r²SCAN run on FeSi-type RuSi, (001) facet, 9.5 Å thick layer finished: electron work function = 4.62 eV
rVV10 run on Pt2O2SeS (space group Pm) finished: mass density = 9.619 g/cm^3, average nearest-neighbour interatomic distance = 2.275 Å, average distance from Se to its 3 nearest neighbors = 2.442 Å, average distance from S to its 3 nearest neighbors = 2.312 Å
MACE-MPA-0 (machine-learned potential) run on ordered Cd0.2Hg0.8S (space group I-4m2) finished: minimum optical phonon frequency ω_min at the Γ point (imaginary modes negative) = 23.27 cm⁻¹
MACE-MPA-0 (machine-learned potential) run on Ta3Ge2Si4 (space group C2), (001) facet, 13.3 Å thick layer finished: specific surface energy = 1.61 J/m²
HSE06@PBE run on Hf2Zr2Te3Se3S2, two-dimensional (2D) nanosheet finished: ionisation energy = 5.34 eV
BLYP run on Cu2TlTe2 (space group I4/mmm), neutral Cu-on-Tl antisite, 25-atom cell, from the pure elements (remark: doubtful: it includes the strain energy of another functional's geometry) finished: E_form = 1.21 eV
PBE+D3(BJ) run on Ag12AlSiSb2 (space group Fmm2) finished: calculated band gap = 0.00 eV
PBE run on GaAl3PAs3 (space group R3m), neutral aluminum-on-phosphorus antisite defect (Al_P), supercell of 32 atoms (remark: doubtful: the moment doesn't fit the electron count, so bands are partly filled on this k-mesh) finished: total spin moment m_s of the cell = 1.556 μB, maximum site-projected spin moment = 0.123 μB
PBE run on SrAl4 (space group I4/mmm), calcium atom occupying a strontium lattice site (Ca_Sr), 1 out of 5 finished: ΔE_sub = 0.21 eV
PET-MAD-S 1.6 (machine-learned potential) run on Li2AgSn2 (space group I4_1/amd), (001) facet, 5.0 Å thick layer finished: specific surface energy = 0.95 J/m²
PBE run on La2NiSnO6 (space group P2_1/c) finished: shortest interatomic distance d_min = 2.091 Å
PBE run on In4Al4P4Sb3As (space group R3m) finished: ΔH_f = -0.26 eV/atom